Calculated properties

barite-type CaSO<sub>4</sub> by DFT-r2SCAN => heat of formation -2.35 eV per atom; vs experiment: CaSO4 (anhydrite (insoluble), Cmcm): formation enthalpy -342.76 kcal/mol (298 K)
LuCu2O4 in I41/a by DFT-r2SCAN => heat of formation -1.89 eV per atom
Li6WN4 in P42/nmc by DFT-r2SCAN => heat of formation -0.91 eV per atom
L12 TiRh<sub>3</sub> by DFT-r2SCAN => heat of formation -0.67 eV per atom
Ba2P7Br in P21/m by r2SCAN+rVV10 => heat of formation -0.94 eV per atom
GaKP4O12 in No. 12 by DFT-r2SCAN => heat of formation -2.34 eV per atom
tetragonal AcOCl in P4/nmm, #129 by DFT-r2SCAN => heat of formation -3.52 eV per atom
MgCuO2 in No. 67 by DFT-r2SCAN => heat of formation -1.83 eV per atom
orthorhombic La<sub>3</sub>TiO<sub>6</sub> in Cmc2<sub>1</sub>, #36 by r2SCAN+U => heat of formation -3.60 eV per atom
hexagonal CaZnOS in P6<sub>3</sub>mc, #186 by DFT-r2SCAN => heat of formation -2.10 eV per atom
monoclinic BaTi<sub>6</sub>O<sub>12</sub> in C2/m, #12 by r2SCAN+U => heat of formation -3.32 eV per atom
tetragonal BaFeSi<sub>4</sub>O<sub>10</sub> in P4/ncc, #130 by r2SCAN+U => heat of formation -3.00 eV per atom
monoclinic Al<sub>4</sub>SnS<sub>7</sub> in Pc, #7 by DFT-r2SCAN => heat of formation -1.14 eV per atom
Tl<sub>2</sub>Pt<sub>2</sub>O<sub>7</sub> pyrochlore by DFT-r2SCAN => heat of formation -0.85 eV per atom
monoclinic CsFeI<sub>3</sub> in C2/c, #15 by r2SCAN+U+rVV10 => heat of formation -1.00 eV per atom
orthorhombic Sr<sub>2</sub>ScAlO<sub>5</sub> in Ima2, #46 by DFT-r2SCAN => heat of formation -3.40 eV per atom
monoclinic LiTlHPO<sub>3</sub> in C2, #5 by r2SCAN+rVV10 => heat of formation -1.81 eV per atom
LiNi2P2 in I4/mmm by DFT-r2SCAN => heat of formation -0.65 eV per atom
BaCu2Se2 in Pnma by DFT-r2SCAN => heat of formation -1.05 eV per atom
Ir(SO4)2 in C2/m by r2SCAN+rVV10 => heat of formation -1.10 eV per atom
orthorhombic SiSeS in Ima2, #46 by r2SCAN+rVV10 => heat of formation -0.61 eV per atom
orthorhombic CuZnSnO<sub>4</sub> in Imma, #74 by DFT-r2SCAN => heat of formation -1.45 eV per atom
L10 NiPt in P4/mmm, #123 by DFT-r2SCAN => heat of formation -0.13 eV per atom; vs experiment: Pt0.5Ni0.5 (alloy, Fm-3m): formation enthalpy -9.264 kJ/mol (298 K, solid solution, from solid Pt and Ni)
tetragonal UOBr<sub>3</sub> in P4<sub>2</sub>/mnm, #136 by r2SCAN+rVV10 => heat of formation -2.02 eV per atom; vs experiment: UOBr3 (phase not stated): formation enthalpy -954 kJ/mol (298.15 K, solution experiments)
orthorhombic Na<sub>2</sub>Li<sub>2</sub>B<sub>2</sub>O<sub>5</sub> in Cmcm, #63 by DFT-r2SCAN => heat of formation -2.39 eV per atom
triclinic Zr<sub>9</sub>VO<sub>20</sub> in P1, #1 by r2SCAN+U => heat of formation -3.65 eV per atom
tetragonal Ag<sub>2</sub>VF<sub>6</sub> in P4<sub>2</sub>/mnm, #136 by r2SCAN+U => heat of formation -2.24 eV per atom
Pd2PrO4 in No. 88 by DFT-r2SCAN => heat of formation -1.73 eV per atom
tetragonal Ba<sub>2</sub>CoSbO<sub>6</sub> in I4/mmm, #139 by r2SCAN+U => heat of formation -2.26 eV per atom
triclinic Sr<sub>4</sub>Sn<sub>4</sub>O<sub>11</sub> in P1, #1 by DFT-r2SCAN => heat of formation -2.37 eV per atom
spinel ZnCr<sub>2</sub>Se<sub>4</sub> by DFT-r2SCAN => heat of formation -0.87 eV per atom
orthorhombic ScUS<sub>3</sub> in Cmcm, #63 by DFT-r2SCAN => heat of formation -2.10 eV per atom